Calculated properties

CoPd₅Cu₄ (P4/mmm, #123); r2SCAN with spin–orbit coupling; magnetic anisotropy constant: 1.18 MJ/m³; magnetic anisotropy energy: 0.97 meV per magnetic atom; magnetic anisotropy field: 12 T; magnetic hardness parameter: 5.06; bound on the energy product: 11 kJ/m³; spin magnetisation: 0.24 T
Ba3TeS2 (Immm); r2SCAN+rVV10; volume: 36.1 Å³ per atom
SrFeCmO₄ (I4mm, #107); r2SCAN+U; electron density of states mass: 17 m_e; effective density of conduction states at 300 K: 1.8e+21 per cm³; distance to the next conduction band of its spin: 0.00 eV; hole mass: 0.96 m_e; hole density of states mass: 3.1 m_e; effective density of valence states at 300 K: 1.4e+20 per cm³
Ba₃MgGe₂O₈ (P3̄, #147); r2SCAN meta-GGA; bulk modulus: 91 GPa
ZrCuIn (Cmcm, #63); r2SCAN meta-GGA; volume: 18.2 Å³ per atom
Ba₃Zn₃Ga (C2/m, #12); r2SCAN meta-GGA; mean Bader basin volume (Ba): 33.2 Å³; mean Bader basin volume (Zn): 31.8 Å³; mean Bader basin volume (Ga): 27.3 Å³
Fe₅Pt₆Ge (Immm, #71); r2SCAN meta-GGA; site moments (Ge): -0.03 μB
SrAlPuO₆ (P3̄1c, #163); r2SCAN meta-GGA; effective density of valence states at 300 K: 6.7e+19 per cm³; distance to the next valence band of its spin: 0.14 eV; distance to the valence top of the other spin: 0.12 eV
Mn₃Ti₅O₁₆ (Cm, #8); r2SCAN+U shifted to the HSE06 gap; refractive index at 589 nm (at 6° from c): 2.37; refractive index at 589 nm (nearly perpendicular to the bc plane): 2.52; refractive index at 589 nm (along b): 2.53
LiSr₂Pt₄Si₃ (P4̄m2, #115); r2SCAN meta-GGA; plasma frequency: 4.23 eV; rms Fermi velocity: 5.05 ×10⁵ m/s; resistivity times mean free path: 14.8 ×10⁻¹⁶ Ω m²; lowest plasma frequency: 3.26 eV; highest plasma frequency: 4.64 eV; resistivity times mean free path along best axis: 12.1 ×10⁻¹⁶ Ω m²
La₆SiSe₂S₃ (C2/m, #12); r2SCAN+rVV10; unscreened plasma energy of free electrons: 3.16 eV; least unscreened plasma energy over polarisations: 2.65 eV; lowest plasmon: 11.86 eV; sunlight absorbed by an opaque piece: 55 %; daylight through a 10 nm film: 62 %; width of hyperbolic range: 0.00 eV
GaGe2Sb (I-42d); r2SCAN+rVV10; volume: 25.7 Å³ per atom
Pb₂Cu₇(AsO₄)₆ (P1̄, #2); r2SCAN meta-GGA; elastic constant (C11): 152 GPa; elastic constant (C12): 59.7 GPa; elastic constant (C13): 57.5 GPa; elastic constant (C22): 130 GPa; elastic constant (C23): 67.5 GPa; elastic constant (C33): 165 GPa
Nb₂VFe (P4/mmm, #123); r2SCAN meta-GGA; permittivity at 633 nm (ε1): 0.90; permittivity at 633 nm (ε2): 27
RbMnScF₆ (P312, #149); r2SCAN+U; mean Bader charge (Rb): 0.94 e; mean Bader charge (Mn): 1.65 e; mean Bader charge (Sc): 2.24 e; mean Bader charge (F): -0.80 e
CoP₂O₇ (P2₁/c, #14); r2SCAN+U; electrons per atom (filled shells, Co 3d): 6.9; band centre from the valence band top (filled shells, Co 3d): -3.71 eV; electrons per atom (filled shells, P 3p): 1.1; band centre from the valence band top (filled shells, P 3p): -5.40 eV; electrons per atom (filled shells, O 2p): 4.9; band centre from the valence band top (filled shells, O 2p): -3.08 eV
RhPt₇Bi₂Sb₂ (I4/mmm, #139); r2SCAN meta-GGA; volume: 20.8 Å³ per atom
TiCrAs (P6̄2m, #189); r2SCAN meta-GGA; mean spins with what they induce (Cr): 2.1 μB
Pd₆CuAg₂ (Fmmm, #69); r2SCAN meta-GGA; interband ε2 (0.5 eV): 52; interband ε2 (0.75 eV): 48; interband ε2 (1 eV): 38; interband ε2 (1.25 eV): 27; interband ε2 (1.5 eV): 24; interband ε2 (2 eV): 16
YScPt₄In₂ (P6̄m2, #187); r2SCAN meta-GGA; interband ε2 (3 eV): 13; interband ε2 (5 eV): 7.7
beta-hafnium molybdate (C2/c, #15); r2SCAN meta-GGA; elastic constant (C44): 52.1 GPa; elastic constant (C55): 50.8 GPa; elastic constant (C66): 75.1 GPa; elastic constant (C15): 7.3 GPa; elastic constant (C25): 20.1 GPa; elastic constant (C35): -2.9 GPa
NdSb (Fm-3m); r2SCAN+rVV10; states at the Fermi level per eV per atom of its element (Nd 5d): 0.12; states at the Fermi level per eV per atom of its element (Sb 5s): 0.00; states at the Fermi level per eV per atom of its element (Sb 5p): 0.10
Pd₃AuGa (P1̄, #2); r2SCAN meta-GGA; electrons per atom (filled shells, Ga 4p): 2.1; band centre from the Fermi level (filled shells, Ga 4p): -3.94 eV
La2Au6Sn (P-3m1); r2SCAN meta-GGA; reflectance (450 nm): 53 %; reflectance (550 nm): 61 %; reflectance (633 nm): 61 %; reflectance (650 nm): 61 %